Formula	Space group	Case	Method	Result
Ti6CuTe2	P-62m	-	SevenNet-0 (machine-learned potential)	E_f -0.40 eV atom⁻¹
ZnKP(112̄0) surface	P6₃/mmc	8.1 Å thick	HISS	conduction band minimum below the vacuum level 2.05 eV
Ge2SnSi2C3	P1	-	r2SCAN	average distance between Sn and its 2 nearest neighbours 2.233 angstrom
SrPt3Ga2	P6/mmm	-	PBEsol	second-order elastic constant C44 63.64 GPa; Poisson's ratio ν_H in the Hill approximation 0.294; speed of sound (longitudinal, polycrystalline) 4.370 km/s; aggregate shear-wave velocity V_S 2.362 km/s; θ_D^el 299.2 K